First-principles data

crystal	symmetry	system	method	result	experimental value
tetragonal Fe3As	#82	-	DFT (r2SCAN)	calculated density 7.66 g cm⁻³; decomposition energy ΔE_d (compound minus competing phases) 61 meV per atom; cohesive energy 4.22 eV/atom; electronic density of states at the Fermi level N(E_F) 0.47 per eV per atom	-
rhombohedral Li2OsTaO6	#146	-	DFT (r2SCAN)	calculated density 7.80 g cm⁻³; decomposition energy ΔE_d (compound minus competing phases) 29 meV per atom; cohesive energy 5.83 eV/atom	-
Ba2Sn3O7(OH)2	P-1	-	r²SCAN+rVV10	calculated density 6.18 g cm⁻³; decomposition energy ΔE_d (compound minus competing phases) 107 meV per atom; cohesive energy 4.89 eV/atom	-
triclinic TlAgF6	#2	-	DFT (r2SCAN)	calculated density 6.51 g cm⁻³; decomposition energy ΔE_d (compound minus competing phases) 36 meV per atom; cohesive energy 2.83 eV/atom	-
monoclinic Sr2MnO3(OH)	#4	-	r²SCAN+U	calculated density 4.89 g cm⁻³; decomposition energy ΔE_d (compound minus competing phases) 21 meV per atom; electronic density of states at the Fermi level N(E_F) 0.08 per eV per atom	-
1T-zirconium(IV) sulfide	#164	-	DFT (r2SCAN)	calculated density 3.58 g cm⁻³; decomposition energy ΔE_d (compound minus competing phases) -62 meV per atom; cohesive energy 5.66 eV/atom	density = 3.82 g/cm³ (pycnometry), cohesive energy = 5.98 eV per atom (heats of formation)
NaYZn2Se4	R-3m	-	r²SCAN+rVV10	calculated density 4.81 g cm⁻³; cohesive energy 3.80 eV/atom	-
tetragonal CsAgO	#139	-	r²SCAN+rVV10	calculated density 5.42 g cm⁻³; cohesive energy 3.15 eV/atom	CsAgO (KAgO type, I-4): density = 5.26 g/cm³ (X-ray density)
tetragonal PCl7	#113	-	r²SCAN+D4	calculated density 1.95 g cm⁻³; decomposition energy ΔE_d (compound minus competing phases) -8 meV per atom	-
monoclinic SnGe2As3	#12	-	optB86b-vdW	calculated density 5.43 g cm⁻³; electronic density of states at the Fermi level N(E_F) 0.01 per eV per atom	-
orthorhombic Nb3Zn4Al3	#65	-	DFT (r2SCAN)	calculated density 6.69 g cm⁻³; cohesive energy 3.92 eV/atom; electronic density of states at the Fermi level N(E_F) 0.30 per eV per atom	-
B2 TaRu	Pm-3m	-	DFT (PBE)	calculated density 14.65 g cm⁻³; decomposition energy ΔE_d (compound minus competing phases) 35 meV per atom; cohesive energy 7.72 eV/atom; electronic density of states at the Fermi level N(E_F) 1.74 per eV per atom	TaRu (L1_0, P4/mmm): density = 14.83 g/cm³
monoclinic Bi2CdSe4	#12	-	r²SCAN+rVV10	calculated density 7.31 g cm⁻³; decomposition energy ΔE_d (compound minus competing phases) 5 meV per atom; cohesive energy 2.98 eV/atom	-
BiMnO4	I41/amd	-	DFT (r2SCAN)	calculated density 6.50 g cm⁻³; decomposition energy ΔE_d (compound minus competing phases) 109 meV per atom; cohesive energy 4.30 eV/atom	-
trigonal CsFeTiO4	#150	-	r²SCAN+U	calculated density 3.67 g cm⁻³; decomposition energy ΔE_d (compound minus competing phases) 29 meV per atom	-
trigonal LaFeTeO6	#149	-	r²SCAN+U	calculated density 5.67 g cm⁻³; decomposition energy ΔE_d (compound minus competing phases) -24 meV per atom	-
tetragonal ReFeAl2	#129	-	DFT (r2SCAN)	calculated density 9.39 g cm⁻³; cohesive energy 5.08 eV/atom; electronic density of states at the Fermi level N(E_F) 0.49 per eV per atom	-
CaPd2Cd	Cmmm	no spin	DFT (r2SCAN)	calculated density 8.18 g cm⁻³; cohesive energy 3.43 eV/atom; electronic density of states at the Fermi level N(E_F) 0.28 per eV per atom	-
hexagonal NH4CoCl3	#173	-	r²SCAN+rVV10	calculated density 2.50 g cm⁻³; cohesive energy 3.38 eV/atom	-
hexagonal Zr2BeC2	#194	-	DFT (r2SCAN)	calculated density 6.21 g cm⁻³; cohesive energy 6.85 eV/atom; electronic density of states at the Fermi level N(E_F) 0.111 per eV per atom	-
hexagonal YOs3P2	#191	-	DFT (r2SCAN)	calculated density 12.68 g cm⁻³; decomposition energy ΔE_d (compound minus competing phases) 293 meV per atom; cohesive energy 6.36 eV/atom; electronic density of states at the Fermi level N(E_F) 0.47 per eV per atom	-
B4 magnesium sulphide	-	-	DFT (r2SCAN)	calculated density 2.07 g cm⁻³; decomposition energy ΔE_d (compound minus competing phases) 20 meV per atom	MgS (Fm-3m): density = 2.7 g/cm³
tetragonal Mn5CoGa2	#122	-	DFT (r2SCAN)	calculated density 7.58 g cm⁻³; cohesive energy 3.49 eV/atom; electronic density of states at the Fermi level N(E_F) 0.31 per eV per atom	-
K2NaVOF5	I4mm	-	DFT (r2SCAN)	calculated density 3.11 g cm⁻³; decomposition energy ΔE_d (compound minus competing phases) -35 meV per atom; cohesive energy 4.58 eV/atom	-
trigonal Y2CF2	#164	-	r²SCAN+rVV10	calculated density 5.19 g cm⁻³; decomposition energy ΔE_d (compound minus competing phases) -106 meV per atom; cohesive energy 6.38 eV/atom	-
tetragonal LiYCoH5	#129	-	DFT (r2SCAN)	calculated density 3.48 g cm⁻³; cohesive energy 3.19 eV/atom	-
tetragonal La2Mn2O3S2	#139	-	DFT (r2SCAN)	calculated density 5.46 g cm⁻³; decomposition energy ΔE_d (compound minus competing phases) 7 meV per atom; cohesive energy 5.78 eV/atom	-
monoclinic AgBiS2 (silver bismuth disulfide)	#5	-	r²SCAN+D4	calculated density 6.84 g cm⁻³	AgBiS2 (matildite, P-3m1): density = 6.99 g/cm³ (calculated from cell, X-ray)
cubic Sr3SnN	#221	-	DFT (PBE)	calculated density 4.52 g cm⁻³; decomposition energy ΔE_d (compound minus competing phases) -27 meV per atom; cohesive energy 3.29 eV/atom; electronic density of states at the Fermi level N(E_F) 0.93 per eV per atom	-
hexagonal BaZnGe	#194	-	DFT (PBE)	calculated density 5.41 g cm⁻³; decomposition energy ΔE_d (compound minus competing phases) -52 meV per atom; cohesive energy 2.75 eV/atom; electronic density of states at the Fermi level N(E_F) 0.221 per eV per atom	-
monoclinic Rb2FeO3	#12	-	r²SCAN+U	calculated density 3.94 g cm⁻³; decomposition energy ΔE_d (compound minus competing phases) 48 meV per atom	-
Ac5Pt3	P63/mcm	-	r²SCAN+rVV10	calculated density 11.58 g cm⁻³; decomposition energy ΔE_d (compound minus competing phases) 59 meV per atom; cohesive energy 5.59 eV/atom; electronic density of states at the Fermi level N(E_F) 0.87 per eV per atom	-